{"compound": "tetragonal MgMoRu2", "space_group": "P4/mmm", "method": "PET-OMat-S (machine-learned potential)", "volume per atom [A^3/atom]": 15.0}